Calculations on MgZnO2 (Pmc21) with Si on 3.12% of the Mg sites (6.6×10²⁰ cm⁻³) (ordered alloy, periodic array of neutral dopants, at the undoped r2SCAN lattice, no spin-orbit coupling) with r²SCAN (remark: the same calculation in HSE06 missed its lab check) yield a computed change in the band gap on doping (between the host-like band edges) of -0.110 eV.

Calculations on α-Ga2O3 (R-3c) with Mo on 1.56% of the Ga sites (6.5×10²⁰ cm⁻³) (periodic array of neutral dopants, at the undoped r2SCAN lattice, no spin-orbit coupling) with TASK on r2SCAN geometries (remark: not checked against measurements; other states lie between the host-like edges) yield a computed change in the band gap on doping (between the host-like band edges) of 0.065 eV.

With HSE06 on r2SCAN geometries, we obtain for Se-doped 3C-SiC (F-43m) with 3.12% of the Si sites substituted (1.5×10²¹ cm⁻³) (regular array of uncharged dopant atoms, r2SCAN-optimized cell of the undoped host, site point group -43m, spin-orbit effects omitted) (remark: this method missed its lab check; another form is close in energy, and other methods may prefer it) a computed change in the band gap on doping (between the host-like band edges) of -0.113 eV.

With r2SCAN on r2SCAN+rVV10 geometries, we obtain for 2H-MoSe2 (space group P63/mmc) with Te replacing 1% of the Se atoms (3.2×10²⁰ cm⁻³) (non-SOC calculation, bulk layered phase, ordered array of charge-neutral dopants, undoped lattice constants from r2SCAN+rVV10) (remark: the same calculation in HSE06 missed its lab check) a computed change in the band gap on doping (between the host-like band edges) of -0.007 eV.

Calculations on InGaZnO4 (R3m) with P on 11.1% of the Ga sites (1.4×10²¹ cm⁻³) (crystal with Ga and Zn in separate layers, periodic array of neutral dopants, at the undoped r2SCAN lattice, site symmetry m, no spin-orbit coupling) with r²SCAN (remark: the same calculation in HSE06 missed its lab check; another form is close in energy, and other methods may prefer it) yield a computed change in the band gap on doping (between the host-like band edges) of -0.084 eV.

Calculations on the P-4m2 phase of GaAlAs2 with zinc substituted for 3.12% of its aluminum atoms (3.4×10²⁰ dopants per cm³) (non-SOC calculation, ordered alloy host at its undoped r2SCAN lattice constants, periodic neutral impurity array) with TASK on r2SCAN geometries (remark: the same calculation in HSE06 missed its lab check) yield a computed change in the band gap on doping (between the host-like band edges) of -0.048 eV.

With TASK on r2SCAN geometries, we obtain for the Ia-3 phase of In2O3 with hydrogen incorporated at 1.04% of its oxygen sites (4.8×10²⁰ dopants per cm³) (periodic neutral impurities, r2SCAN lattice of the undoped host, spin-orbit coupling neglected) (remark: the same calculation in HSE06 missed its lab check) a computed change in the band gap on doping (between the host-like band edges) of 0.073 eV.